Simulation summary

## CsCl-type CsBr
PBEsol results
shear modulus (Hill average): 9.48 GPa
Young's modulus (Hill average): 23.69 GPa
elastic constant C11: 31.13 GPa
elastic constant C12: 8.15 GPa
elastic constant C44: 8.33 GPa
observed: shear modulus = 8.85 GPa (CsCl structure, polycrystal, 298 K, Voigt-Reuss-Hill average of single-crystal constants, from single-crystal elastic constants), Young's modulus = 22.4 GPa (polycrystal, 293 K, Hill average computed from single-crystal elastic constants), C11 = 31 GPa (cesium chloride, single crystal), C12 = 8.41 GPa (single crystal, 300 K, adiabatic, ultrasonic), C44 = 7.49 GPa (cubic, single crystal, 298 K)

## FeNi4Ag3O8 (C2/m)
PBE+U results
magnetic moment: 0.1 μB/atom

## B11 ZrAg (P4/nmm)
r²SCAN results
density of states within about 0.2 eV of the Fermi level: 0.539 states/eV per atom
mean Fermi velocity: 5.049 10⁵ m/s

## NbSiC2 (P63mc)
revPBE results
density of states within about 0.2 eV of the Fermi level: 0.419 states/eV per atom

## Pb3V2O7 (I4/mmm)
MACE-MPA-0 (machine-learned potential) results
remark: without LO-TO splitting
highest zone-center phonon: 498 cm-1

## VWN2 (Pmm2), +0.8% (001) biaxial strain
PBE results
density of states within about 0.2 eV of the Fermi level: 0.500 states/eV per atom
energy relative to the unstrained cell: 2.856 meV/atom
mean in-plane stress, positive in tension: 6.405 GPa

## ZrSi2Nb2N5 (R3m)
LDA results
remark: doubtful
density of states within about 0.2 eV of the Fermi level: 0.347 states/eV per atom

## Ca2AgInO4 (P4/mmm)
r²SCAN results
computed smallest direct gap: 2.212 eV